formula & space group & case & method & result \\
\hline
(0001)-oriented C40 tantalum digermanide surface & - & 9.0 Å film & GGA-PBEsol & electron work function 4.4 eV \\
MnFe3 & P-6m2 & - & r²SCAN & density of electronic states g(E) within roughly 0.4 eV on either side of the Fermi level 1.173 states/eV per atom \\